DFT results

| Compound | System | Functional | Remark | A_iso(²⁹Si) [MHz] | b(²⁹Si) (A∥ = a + 2b) [MHz] |
|---|---|---|---|---|---|
| beta-SiC | Cr substitutional on Si (CrSi), 3C polytype, charge 0, spin 1, about Td symmetry, nucleus: Si with 4 C at 1.89 Å, 5.34 Å from the atom with the most spin, mean of 12 alike | PBEsol on HSE06 geometries | the isotropic part lacks core polarization | -0.64 | -0.09 |
| diamond cubic Si | complex of substitutional Al and substitutional Se (AlSi–SeSi), charge 0, spin 1/2, about C3v symmetry, nucleus: Si with 4 Si at 2.36 Å, 3.7 Å from the atom with the most spin, mean of 6 alike | PBEsol on HSE06 geometries | probably depends on the cell's size; the isotropic part lacks core polarization | -13.8 | -0.66 |